First-principles data

According to r2SCAN+rVV10, a free-standing (011) film of 12 cation layers cut from polar orthorhombic (Pca21) HfO2 (polar axis c, with 1 × (F⁻ added on the positive face and O replaced by F on the negative face) per 37 Å² cell) (remark: the same calculation in HSE06 missed its lab check; the k-mesh can miss a band edge) has an ionisation energy (from the bulk band edge, polarization's positive face) of 8.82 eV and an ionisation energy (from the bulk band edge, polarization's negative face) of 6.55 eV.